DFT results

Ga$_{3}$Al$_{2}$N$_{3}$P$_{2}$ (R3m, #160) / r2SCAN meta-GGA / ρ: 4.240 g/cm3 / mean nearest-neighbour (NN) spacing: 2.002 angstrom / a-axis length: 3.420 angstrom / cell parameter along the c axis: 42.59 angstrom / mean distance between the phosphorus site and the 4 closest atoms: 2.259 angstrom
NbPtGa intermetallic (F$\bar{4}$3m, #216), under uniaxial strain of -1% in the [001] direction / r2SCAN meta-GGA / ρ: 10.88 g/cm3 / mean nearest-neighbour (NN) spacing: 2.607 angstrom / shortest Ga–X distance (X in the first shell): 2.607 angstrom / maximum first-shell Ga–neighbour separation r$_{max}$: 2.607 angstrom / average transverse strain: 0.373 %
Fe$_{2}$In$_{3}$ intermetallic (P$\bar{3}$m1, #164) / r2SCAN meta-GGA / ρ: 7.879 g/cm3 / mean nearest-neighbour (NN) spacing: 2.601 angstrom / a-axis length: 4.536 angstrom / cell parameter along the c axis: 5.395 angstrom / average distance from the In site to the atoms in its nearest-neighbour shell: 2.947 angstrom
zinc silicide ZnSi (P2$_{1}$/m, #11) / r2SCAN meta-GGA / ρ: 4.323 g/cm3 / mean nearest-neighbour (NN) spacing: 2.374 angstrom / a-axis length: 4.458 angstrom / b-axis lattice constant: 3.821 angstrom / cell parameter along the c axis: 4.607 angstrom / conventional unit cell angle β: 113.8 °
V$_{3}$Cu intermetallic (Cmmm, #65) / r2SCAN meta-GGA / ρ: 7.040 g/cm3 / mean nearest-neighbour (NN) spacing: 2.485 angstrom / a-axis length: 3.080 angstrom / b-axis lattice constant: 3.900 angstrom / cell parameter along the c axis: 8.499 angstrom / mean distance between the copper site and the 8 closest atoms: 2.548 angstrom
Hf$_{4}$CoAl intermetallic (I422, #97) / GGA-PBEsol / ρ: 12.08 g/cm3 / mean nearest-neighbour (NN) spacing: 2.703 angstrom / a-axis length: 6.566 angstrom / cell parameter along the c axis: 5.101 angstrom / mean distance between the cobalt site and the 2 closest atoms: 2.550 angstrom
MnGe$_{4}$S$_{2}$Se$_{3}$ (R3m, #160) / GGA-PBEsol (remark: not the ground state) / ρ: 5.346 g/cm3 / mean nearest-neighbour (NN) spacing: 2.648 angstrom / a-axis length: 3.841 angstrom / cell parameter along the c axis: 47.15 angstrom / mean distance between the manganese site and the 3 closest atoms: 2.510 angstrom
InAgCu2Sn8 (I4/mmm) / r2SCAN meta-GGA / ρ: 7.169 g/cm3 / mean nearest-neighbour (NN) spacing: 2.837 angstrom / a-axis length: 6.536 angstrom / cell parameter along the c axis: 14.09 angstrom / mean distance between the silver site and the 8 closest atoms: 2.973 angstrom